CrFeRh<sub>2</sub> [I-4m2] was studied in r2SCAN, where its energy of formation equals -0.1 eV per atom.
Within r2SCAN, Sr<sub>2</sub>LaRh [R3m] is found to have an electrons per atom (filled shells, La 5d) of 2.1, a band centre from the Fermi level (filled shells, La 5d) of -1.88 eV, an electrons per atom (filled shells, La 4f) of 0.2, a band centre from the Fermi level (filled shells, La 4f) of -2.15 eV, an electrons per atom (filled shells, Rh 4d) of 8.6 and a band centre from the Fermi level (filled shells, Rh 4d) of -2.32 eV.
Hf<sub>5</sub>AlSn<sub>2</sub> [I4/mcm] was studied in r2SCAN, where its volume equals 21 Å³ per atom.
Within HSE06, NaPtIrO<sub>6</sub> [P-31c] is found to have a computed band gap of 0.3 eV.
Within r2SCAN, La<sub>2</sub>MnPt<sub>7</sub>P<sub>3</sub> [I-4m2] is found to have a net moment of 0.0 μB per atom.
SrAg<sub>2</sub>Zn [Pnma] was studied in r2SCAN, where its nearest neighbours (Ag–Zn) equals 2.69 Å and its nearest neighbours (Sr–Zn) equals 3.20 Å.
Within r2SCAN, Ca<sub>2</sub>PdSn [Amm2] is found to have a unscreened plasma energy of free electrons of 3.82 eV, a least unscreened plasma energy over polarisations of 2.54 eV, a lowest plasmon of 6.73 eV, a plasmonic quality −ε1/ε2 at 633 nm of 0.51, a sunlight absorbed by an opaque piece of 46 % and a daylight through a 10 nm film of 40 %.
MgZnS2 [Cm] was studied in r2SCAN shifted to the HSE06 gap, where its refractive index at 589 nm (at 13° from c) equals 2.18, its refractive index at 589 nm (along b) equals 2.19 and its refractive index at 589 nm (at 15° from a) equals 2.20.
Within r2SCAN, Mg<sub>2</sub>Co [Fddd] is found to have a bulk modulus of 68 GPa.
Ca(OH)Br [C2/m] was studied in r2SCAN+rVV10, where its hole mass (along b) equals 0.62 m_e, its hole mass (at 8° from [101]) equals 3.0 m_e and its hole mass (at 20° from [10−1]) equals 12 m_e.
Within r2SCAN+U+rVV10 shifted to the HSE06 gap, Cs2FeBr4 [P-1] is found to have an onset of direct absorption at 1 per μm of 3.81 eV, a computed onset above band gap of 0.23 eV, an onset of direct absorption at 10 per μm of 4.88 eV, a direct absorption at 589 nm of 0.00 per μm and an efficiency of an ideal solar cell 0.5 μm thick by direct absorption of 0.3 %.
Within r2SCAN, AgInSnS<sub>4</sub> [Imma] is found to have a mean Bader basin volume (Ag) of 22.7 Å³, a mean Bader basin volume (In) of 15.2 Å³, a mean Bader basin volume (Sn) of 15.1 Å³ and a mean Bader basin volume (S) of 26.4 Å³.
Within r2SCAN shifted to the HSE06 gap, RbPO<sub>3</sub> [P2<sub>1</sub>/c] is found to have an onset of direct absorption at 1 per μm of 7.84 eV, a computed onset above band gap of 1.04 eV, an onset of direct absorption at 10 per μm of 8.88 eV, a direct absorption at 589 nm of 0.00 per μm and an efficiency of an ideal solar cell 0.5 μm thick by direct absorption of 0.0 %.
Sc<sub>6</sub>Ni<sub>5</sub>Ge [Immm] was studied in r2SCAN, where its states at the Fermi level per eV per atom of its element (Sc 3d) equals 0.55, its states at the Fermi level per eV per atom of its element (Ni 3d) equals 0.52, its states at the Fermi level per eV per atom of its element (Ge 4s) equals 0.027 and its states at the Fermi level per eV per atom of its element (Ge 4p) equals 0.37.
Within r2SCAN, NdIr<sub>3</sub>B<sub>2</sub> [P6/mmm] is found to have a volume of 14 Å³ per atom.
Pd<sub>2</sub>AsTe [P2<sub>1</sub>/c] was studied in r2SCAN, where its energy of formation equals -0.3 eV per atom.
Co<sub>5</sub>Ir<sub>3</sub> [C2/c] was studied in r2SCAN, where its energy of formation equals 0.0 eV per atom.
Within r2SCAN, Sr<sub>2</sub>MgAg<sub>4</sub>In<sub>3</sub> [P-4m2] is found to have a plasma frequency of 4.88 eV, a rms Fermi velocity of 6.58 ×10⁵ m/s, a resistivity times mean free path of 14.5 ×10⁻¹⁶ Ω m², a lowest plasma frequency of 3.53 eV, a highest plasma frequency of 5.42 eV and a resistivity times mean free path along best axis of 11.7 ×10⁻¹⁶ Ω m².
VNi9Si2 [P4/mmm] was studied in r2SCAN, where its energy of formation equals -0.4 eV per atom.
Within r2SCAN, SrNi2GeP [I4mm] is found to have an electrons per atom (filled shells, P 3p) of 4.0 and a band centre from the Fermi level (filled shells, P 3p) of -4.17 eV.
Within r2SCAN, Zr<sub>3</sub>Ta<sub>2</sub>C<sub>5</sub> [R-3m] is found to have a permittivity at 633 nm (ε1) of 4.0 and a permittivity at 633 nm (ε2) of 5.9.
YMg<sub>3</sub>Pt<sub>2</sub> [Pmc2<sub>1</sub>] was studied in r2SCAN, where its volume equals 20 Å³ per atom.
Rh2Zn [C2/m] was studied in r2SCAN, where its plasma frequency equals 4.15 eV, its rms Fermi velocity equals 3.26 ×10⁵ m/s, its resistivity times mean free path equals 10.7 ×10⁻¹⁶ Ω m², its lowest plasma frequency equals 2.68 eV, its highest plasma frequency equals 5.35 eV and its resistivity times mean free path along best axis equals 6.68 ×10⁻¹⁶ Ω m².
Ni3Pd2Pt3 [Pmmm] was studied in HSE06, where its computed band gap equals 0.0 eV.